{"formula": "TlCeSe2", "sg": "R-3m", "xc": "r²SCAN", "remark": "the magnetic order is undecided", "total magnetic moment per atom [μB/atom]": 0.00}
{"formula": "AlN", "sg": "F-43m", "xc": "HSE", "total magnetic moment per atom [μB/atom]": 0.00}
{"formula": "Ir6ZnAl5", "sg": "P4/mmm", "xc": "r²SCAN", "total magnetic moment per atom [μB/atom]": 0.00}
{"formula": "LaInBiN", "sg": "R3m", "xc": "HSE", "total magnetic moment per atom [μB/atom]": 0.00}
{"formula": "Sr3W2O9", "sg": "C2/c", "xc": "r²SCAN", "total magnetic moment per atom [μB/atom]": 0.00}
{"formula": "Ba24SbN7F24", "sg": "Cm", "xc": "r2SCANh", "total magnetic moment per atom [μB/atom]": 0.00}
{"formula": "La3ThV4O12", "sg": "Pm", "xc": "r²SCAN", "total magnetic moment per atom [μB/atom]": 0.00}
{"formula": "TlGaSe2", "sg": "I4/mcm", "xc": "r²SCAN", "total magnetic moment per atom [μB/atom]": 0.00}